At the DFT (r2SCAN) level, Hf3Zr3Mo4N6S8Br4F2 (#146) shows a formation energy of -1.7 eV atom⁻¹.
At the DFT (r2SCAN) level, the (3-2-12) facet of Ti6N7 (#148) shows an electron work function of 3.4 eV.
At the DFT (r2SCAN) level, Y2BiO2 (Cmce) shows a density of 6.85 g cm⁻³, an E_hull (compound itself excluded from the hull) of -59 meV/atom, an energy of cohesion of 6.18 eV atom⁻¹ and a DOS at the Fermi level of 0.07 per eV per atom.
At the HSE06+D3 level, K2SeS4 (#81) shows a computed smallest direct band-gap energy Eg,dir of 3.00 eV, a computed E_gap with SO coupling of 2.98 eV, a density of 1.96 g cm⁻³ and an E_hull (compound itself excluded from the hull) of 185 meV/atom.
At the r2SCAN+rVV10 level, the (110) facet of Ni2Mn2Th5N9 (#71) shows a surface energy of 1.8 J/m^2.
At the DFT (r2SCAN) level, La6Zr21C26 (#225) shows a computed band gap Eg of 0.0 eV.
At the r2SCAN+rVV10 level, V16Mo16O87Se (#160) shows a mean atomic volume of 14 Å^3/atom.
At the DFT (r2SCAN) level, the (112) facet of ThAu2InAl (#129) (remark: on (112), N next to Th, H to Al, Au and Th) shows an energy of dissociatively adsorbed NH3 with adjacent fragments, using the r²SCAN functional of -1.13 eV.
At the DFT (r2SCAN) level, Ba4PdIn2O8 (#139) shows a magnetic moment of 0.0 μB/atom.
According to DFT (r2SCAN), Nb5Co (#65) has a mean atomic volume of 17 Å^3/atom.
At the DFT (r2SCAN) level, CsSiAsTe (#215) shows a mean atomic volume of 52 Å^3/atom.
At the r2SCAN+rVV10 level, Ti2PTe2 (#165) shows a mean atomic volume of 23 Å^3/atom.